monoclinic HfO2 in P21/c, Ca on Hf's site next to Nb on Hf's site, charge -2, spin 1/2, about C1 symmetry, nucleus: O with 1 Hf at 1.98 Å, 1 Nb at 1.99 Å and 1 Ca at 2.33 Å, 1.99 Å from the atom with the most spin | HSE06 | ¹⁷O isotropic hyperfine coupling constant: 3.69 MHz | ¹⁷O dipolar hyperfine coupling T (A∥ = a$_{iso}$ + 2T): -5.46 MHz | net unpaired spin inside the atomic Voronoi polyhedron: 0.045 electrons | l = 1 component of the spin population in the atom's PAW sphere: 0.011 electrons